Q: What does WC give for C3Hf4N (Pm-3m, no. 221) (biaxial ε_∥ = +2.4%, (001) plane)?
A: The N(E) within ~0.2 eV of E_F is 0.187 states/eV per atom.

Task: estimate the PBE result for C2N3Ti5 (R-3m, no. 166) (biaxial ε_∥ = +2%, (0001) plane).
Answer: N(E) within ~0.2 eV of E_F 0.305 states/eV per atom

Task: estimate the PBEsol result for CoNiSi2 (Pmn21).
Answer: N(E) within ~0.2 eV of E_F 0.356 states/eV per atom

Task: estimate the optB88-vdW result for a sheet of CrTaSe4 (+0.8% uniaxial strain along a shortest lattice vector).
Answer: N(E) within ~0.2 eV of E_F 0.353 states/eV per atom, spin polarisation of the electronic states near the Fermi level 8.31 % and maximum spin magnetic moment on a single atom 2.539 Bohr magnetons

Task: estimate the revPBE result for B2 AuCd (Pm-3m, no. 221) (biaxial ε_∥ = +2.4%, (001) plane).
Answer: N(E) within ~0.2 eV of E_F 0.257 states/eV per atom, average Fermi velocity 14.87 10⁵ m/s, strain energy per atom 5.647 meV per atom and half-trace of the in-plane stress tensor (compression negative) 1.368 GPa

Task: estimate the LDA result for PtCu3 (Pm-3m).
Answer: N(E) within ~0.2 eV of E_F 0.413 states/eV per atom

Task: estimate the PBEsol result for CSiTiW (R3m, no. 160).
Answer: N(E) within ~0.2 eV of E_F 0.746 states/eV per atom and average Fermi velocity 3.910 10⁵ m/s

Task: estimate the PBEsol result for Ge3Ni2Pd2Si (Pm, no. 6) (biaxial ε_∥ = +1.5%, (001) plane).
Answer: N(E) within ~0.2 eV of E_F 0.288 states/eV per atom, strain energy per atom 4.054 meV per atom and half-trace of the in-plane stress tensor (compression negative) 2.954 GPa

Q: What does PBE give for Ni3Ga2Sb2 (C2/m) (+1.5% uniaxial strain along [100])?
A: The N(E) within ~0.2 eV of E_F is 0.463 states/eV per atom, the strain energy per atom is 1.263 meV per atom and the stress along the uniaxial loading direction (positive for tension) is 1.682 GPa.

Task: estimate the PBE result for CrVCN (P4/mmm).
Answer: N(E) within ~0.2 eV of E_F 0.859 states/eV per atom, average Fermi velocity 2.885 10⁵ m/s, spin polarisation of the electronic states near the Fermi level 26.54 % and maximum spin magnetic moment on a single atom 1.305 Bohr magnetons

Q: What does PBE give for Ag2Au2FP (P4mm, no. 99) (under 10 GPa)?
A: The N(E) within ~0.2 eV of E_F is 0.381 states/eV per atom.

Task: estimate the LDA result for zinc-blende BiGa (F-43m, no. 216).
Answer: N(E) within ~0.2 eV of E_F 0.139 states/eV per atom

Task: estimate the rSCAN result for C4HfMoTi2 (C2/m, no. 12).
Answer: N(E) within ~0.2 eV of E_F 0.320 states/eV per atom

Task: estimate the LDA result for 1T-S2Ta (P-3m1, no. 164) (under 4 GPa).
Answer: N(E) within ~0.2 eV of E_F 0.417 states/eV per atom and average Fermi velocity 6.245 10⁵ m/s

Task: estimate the PBE result for B20 CrSi.
Answer: N(E) within ~0.2 eV of E_F 1.036 states/eV per atom

Q: What does PBE+D3(BJ) give for Ag6AlBi (Pmm2, no. 25)?
A: The N(E) within ~0.2 eV of E_F is 0.289 states/eV per atom.

Task: estimate the r2SCAN result for Ca2Cl2FeO2 (I4/mmm, no. 139).
Answer: N(E) within ~0.2 eV of E_F 0.197 states/eV per atom, spin polarisation of the electronic states near the Fermi level -68.80 % and maximum spin magnetic moment on a single atom 3.283 Bohr magnetons

Q: What does PW91 give for Al3In3Ni4 (P2/m, no. 10)?
A: The N(E) within ~0.2 eV of E_F is 0.314 states/eV per atom.

Q: What does r2SCAN+rVV10 give for BiSeTeY (R3m, no. 160)?
A: The N(E) within ~0.2 eV of E_F is 0.485 states/eV per atom and the average Fermi velocity is 4.780 10⁵ m/s.

Task: estimate the PBE result for LiPd2As (Fm-3m).
Answer: N(E) within ~0.2 eV of E_F 0.521 states/eV per atom and average Fermi velocity 5.245 10⁵ m/s

Task: estimate the LDA result for ScNbAs2Cl2 (P-6m2).
Answer: N(E) within ~0.2 eV of E_F 0.662 states/eV per atom

Task: estimate the PBEsol result for CsCl-type CuY.
Answer: N(E) within ~0.2 eV of E_F 0.578 states/eV per atom, average Fermi velocity 5.888 10⁵ m/s, direction-averaged ω_p 5.269 eV and bulk resistivity × MFP, directional mean 11.03 10⁻¹⁶ Ω m²

Task: estimate the r2SCAN result for MgAlCH (P4/mmm, no. 123).
Answer: N(E) within ~0.2 eV of E_F 0.065 states/eV per atom

Q: What does rSCAN give for MoN4TaW2 (P-3m1, no. 164) (biaxial ε_∥ = -2.4%, (0001) plane)?
A: The N(E) within ~0.2 eV of E_F is 0.390 states/eV per atom.